Calculated properties

r2SCAN meta-GGA gives AsBi3S6 (space group Cmc21) (remark: signs depend on the cell's orientation) a second-harmonic coefficient (d33) of -139 pm/V, a second-harmonic coefficient (d31) of 51.8 pm/V and a second-harmonic coefficient (d32) of -15.2 pm/V.